Calculated properties

Compound; Space group; observed; Theory; Result
orthorhombic SrSn₂Se₄; Ama2, no. 40; SrSn2Se4 (orthorhombic): density 5.245 g/cm³ (X-ray density); r2SCAN; "ρ_calc 4.98 g/cm3; decomposition energy (negative if stable) 22 meV per atom; cohesive energy (E_coh) 3.60 eV/atom"
orthorhombic Mg₂In; Pnma, no. 62; -; r2SCAN; "ρ_calc 4.02 g/cm3; decomposition energy (negative if stable) 11 meV per atom; cohesive energy (E_coh) 2.06 eV/atom; DOS at the Fermi level 0.36 per eV per atom"
rhombohedral Sc₂TiAg₃C₂; R-3m, no. 166; -; r2SCAN; "ρ_calc 6.52 g/cm3; decomposition energy (negative if stable) 64 meV per atom; cohesive energy (E_coh) 5.02 eV/atom; DOS at the Fermi level 0.30 per eV per atom"
Na6O2(O2); P-1; -; r2SCAN+rVV10; "ρ_calc 2.48 g/cm3; cohesive energy (E_coh) 3.11 eV/atom"
rock-salt ScSb; Fm-3m, no. 225; cohesive energy 4.01 eV per atom (heats of formation); r2SCAN; "ρ_calc 5.44 g/cm3; decomposition energy (negative if stable) -228 meV per atom; cohesive energy (E_coh) 4.41 eV/atom; DOS at the Fermi level 0.14 per eV per atom"
orthorhombic NbBr₂F₂; Immm, no. 71; -; r2SCAN+rVV10; "ρ_calc 4.54 g/cm3; decomposition energy (negative if stable) -13 meV per atom; cohesive energy (E_coh) 4.49 eV/atom"
tetragonal Sr₂TiNbO₅S; P4mm, no. 99; -; r2SCAN; "ρ_calc 4.92 g/cm3; decomposition energy (negative if stable) 71 meV per atom; cohesive energy (E_coh) 6.20 eV/atom; DOS at the Fermi level 0.30 per eV per atom"
Li2PdPt; P-6m2; -; optB86b-vdW; "ρ_calc 9.55 g/cm3; decomposition energy (negative if stable) 6 meV per atom"